Q: What does r²SCAN ΔSCF on r²SCAN+rVV10 geometries give for an O atom (in C5O5W; bonded to C, and to 3 Mo of the surface) of the adsorbed product of the step W(CO)6 → W(CO)5* + CO* on pristine molybdenum (110) substrate (adsorbed at a surface density of 0.89 × 10¹⁴ per cm²) (remark: its lab check passed, but had no case like this; the product may have lower forms)?
A: The O 1s XPS peak position on a Fermi-referenced binding-energy scale calibrated with one measured line is 531.74 eV.

Task: estimate the rev-vdW-DF2 result for the Cu monomer on monolayer MoTe2 (prior to any reaction with the substrate) (remark: the same calculation in r2SCAN+rVV10 missed its lab check).
Answer: binding energy relative to the free atom (positive = bound) 1.35 eV

Q: What does ωB97M-V//ωB97X-D3(BJ) give for the gas-phase dissociative electron attachment e⁻ + MoO(OEt) → MoO⁻ + OEt (remark: not checked against measurements; a ground state's spin is unsure; a structure keeps a stray imaginary mode)?
A: The thermochemical threshold at 0 K is 3.26 eV.

Task: estimate the r²SCAN+rVV10 result for W (single atom) / pristine free-standing graphene (as adsorbed, periodic sheet model with 72 atoms).
Answer: work function on the side with the atom 4.15 eV

Q: What does HSE06 on r²SCAN geometries give for an O atom (neighbours Zn at 1.93 Å (which has 4 O), Zn at 1.96 Å (4 O), In at 2.06 Å (5 O), Zn at 2.23 Å (4 O); 2.31 Å from the defect) at interstitial H (charge 0; as H on metal; nearest metals Zn at 1.7 Å, Zn at 1.9 Å, Zn at 2.5 Å, Zn at 3.1 Å and Zn at 3.1 Å) in non-crystalline In-Zn oxide of metal composition In:Zn = 1:1 (remark: a learned potential made the glass; the structure isn't a minimum in HSE06; this form is never the stable one in HSE06)?
A: The isotropic hyperfine interaction constant of the ¹⁷O nucleus is -47.4 MHz, the principal value of A(¹⁷O) with the smallest magnitude is -32.2 MHz, the intermediate-magnitude principal component of the oxygen-17 hyperfine interaction is -32.5 MHz and the principal ¹⁷O HFCC (largest in magnitude) is -77.4 MHz.

Task: estimate the r²SCAN+rVV10 result for the reaction MoO2Cl2 → MoO2Cl* + Cl* at a full inhibitor layer of butylphosphonic acid (bound by BuPO3H2 → PC4H10O3* + ½ H2; 5.7 per nm²), less one molecule per cell, on clean (0001) surface of ruthenium (1.57 nm² of surface per supercell) (remark: not checked against measurements; the reference layer relaxed to a lower form).
Answer: energy change of reaction from isolated reactants to adsorbed products -2.35 eV

Q: What does rev-vdW-DF2 give for Ru in place of one Rh atom 0.7 Å below the stepped Rh(211) surface (remark: this method missed its lab check on pure metals)?
A: The ΔE_sub (Ru from Ru(s), Rh to Rh(s)) is 0.23 eV and the energy of segregation from the corresponding site 4.5 Å deep to this site (negative if favorable) is 0.19 eV.

Task: estimate the r²SCAN on r²SCAN+rVV10 geometries result for a free-standing (0001) film of 4 cation layers cut from hexagonal (P-3m1) La2O3 (indexing cell 3.9 × 3.9 × 6.1 Å, biaxial strain: +2%, adsorbates: none) (remark: not checked against measurements).
Answer: E_surf (mean of both faces, relative to the equally strained crystal) 0.88 J m⁻², energy relative to the bulk hexagonal (P-3m1) phase without strain 400 meV per cation, energy of the equally strained crystal that it was cut from relative to the bulk hexagonal (P-3m1) phase without strain 19.2 meV per cation and magnitude of the vacuum-level offset between the two faces 0.00 eV

Q: What does r²SCAN+rVV10 give for aluminum cluster (n = 4) on a bare InP(110) substrate (prior to any reaction with the substrate) (remark: this method missed its lab check; may include a change of the surface itself; rests on an intact structure that is metastable against reacting with the surface; the heaped form may be barely stable, or a saddle; the flat form isn't level)?
A: The energy of the heaped or upright form less the flat-lying form is 1.08 eV.

Task: estimate the PBEsol on rescaled r²SCAN geometries result for a free-standing (001) slab, 0.59 nm thick, of niobium monoarsenide [I41md] (4 atomic layers thick, inequivalent surfaces, Nb termination on top).
Answer: Fermi-level DOS per atom 0.797 states/(eV atom)

Task: estimate the GGA-PBEsol result for polar orthorhombic (Pca21) Hf0.5Zr0.5O2 with Ge on 6.25% of the cation sites ((001) film at -3% biaxial strain, one quasi-random Hf15Zr15Ge2O64 cell, uniform polarization reversal with the polar and spacer layers swapping roles) (remark: the same calculation in r2SCAN+rVV10 missed its lab check; real films switch at far lower fields).
Answer: intrinsic coercive field from max. dE/dP along the path, forward switching 12.7 MV/cm and intrinsic Ec from the steepest slope of the path (backward) 12.5 MV/cm

Q: What does r²SCAN-D4/SMD//B3LYP-D4 with 12 explicit outer waters give for the aqueous half-reaction [MoO3Cl]⁻ + 2 H2O + H⁺ + e⁻ ⇌ [MoOCl(OH)3(H2O)]⁻ (remark: the method's mean absolute error on like measurements is 0.30 V)?
A: The standard electrode potential vs SHE is -0.07 V.

Task: estimate the scalar-relativistic Hartree-Fock result for the Mg–Hg pair (neutral atoms, isolated) (spin treatment: unrestricted, state: lowest found) (remark: unlike r2SCAN's).
Answer: excess of α over β electrons at an interatomic distance of 1.1 Å 4, excess of α over β electrons at an interatomic distance of 1.6 Å 2 and excess of α over β electrons at an interatomic distance of 1.8 Å 2

Q: What does PBE0-D3(BJ)//ωB97X-D3(BJ) give for the gas-phase dissociation MgCpH → MgH + Cp (remark: not checked against measurements)?
A: The bond strength (BDE, 0 K) is 3.53 eV.

Task: estimate the rev-vdW-DF2 result for iodine adatom at the silicon-terminated (112) face of tetragonal WSi2.
Answer: change in zero-point vibrational energy (ZPVE) upon adsorption 0.01 eV, Bader charge on the adsorbate (net) -0.46 e, ΔΦ upon adsorption (1 adsorbate per 1.24 nm²) 0.21 eV and harmonic ν_max of the adsorbate 133 cm^-1

Task: estimate the PBEsol ΔSCF on r²SCAN+rVV10 geometries result for a C atom (bonded to 3 C) of intact adsorbed benzaldehyde on amorphous HfO2 with 6.7 OH per nm² (coverage 0.84 per nm²) (remark: its lab check passed, but had no case like this; one small patch, and a learned potential made the glass).
Answer: C 1s core-electron binding energy (CEBE) from the adsorbate-free substrate's vacuum level on a scale anchored to one measured line 290.16 eV